PBEsol ΔSCF on r²SCAN+rVV10 geometries gives a surface W atom (bonded to O and 10 W, and to O and Mo of the adsorbate; 1.2 Å below the adsorbate-free surface's top heavy atom) beside reacted MoO2Cl2 (split into ClMoO2 (on W) and Cl (on W)) on W(110) with half a monolayer of O adsorbed at three-fold hollows in a (2×1) pattern (adsorption density 0.88 nm⁻²) (remark: its lab check passed, but had no case like this; other products may be lower) a core-level W 4f7/2 binding energy (from the Fermi level, calibrated to one measured line) of 31.48 eV and a core-level W 4f7/2 binding-energy shift (relative to the substrate's own line) of 0.08 eV.